Computed values

Within r2SCAN's bands with HSE06's correction to the gap (with spin-orbit coupling), PtSiS (P2_13) (temperature: 300, doping: 20) is found to have a computed E_g with SOC (negative values indicate band overlap) of 1.96 eV.